First-principles data

[B2GP-PLYP-D3(BJ)//ωB97X-D3(BJ)] gaseous MnCp2, name: bis(cyclopentadienyl)manganese (remark: not checked against measurements; the double hybrid and the other functionals disagree; a ground state's spin is unsure): AEA = 1.32 eV
[PBE0-D3(BJ)//ωB97X-D3(BJ)] gaseous SiH2(C2H4), name: (ethylene)dihydridosilicon (remark: not checked against measurements; the ion is at best metastable): adiabatic electron affinity (rearranged anion) = -0.41 eV, vertical detachment energy of the rearranged negative ion = 1.23 eV
[B2GP-PLYP-D3(BJ)//ωB97X-D3(BJ)] gaseous ZnEt(OSiMe3), name: ethyl(trimethylsiloxo)zinc (remark: not checked against measurements; the ion is at best metastable): AEA = -0.05 eV, VDE (anion) = 1.01 eV
[B2GP-PLYP-D3(BJ)//ωB97X-D3(BJ)] gaseous 1,2,4,5-C6H2F4, name: 1,2,4,5-tetrafluorobenzene (remark: the ion is at best metastable): AEA = -0.25 eV
[r2SCAN-D4//ωB97X-D3(BJ)] gaseous GeH2(OH)2, name: dihydroxygermane (remark: not checked against measurements; the ion is at best metastable): AEA = -0.43 eV, VDE (anion) = 1.10 eV
[r2SCAN-D4//ωB97X-D3(BJ)] gaseous Ru(C6H6)2, name: bis(benzene)ruthenium (remark: not checked against measurements; the ion is at best metastable; a dipole-bound anion wouldn't show in this basis): adiabatic electron affinity (rearranged anion) = 0.22 eV
[ωB97M-V//ωB97X-D3(BJ)] gaseous TiBr2, name: titanium dibromide (remark: not checked against measurements; a ground state's spin is unsure): AEA = 1.41 eV, VDE (anion) = 1.58 eV
[PBE0-D3(BJ)//ωB97X-D3(BJ)] gaseous Rh(EtCp)2, name: bis(ethylcyclopentadienyl)rhodium (remark: not checked against measurements; a ground state's spin is unsure): AEA = 0.17 eV, VDE (anion) = 0.88 eV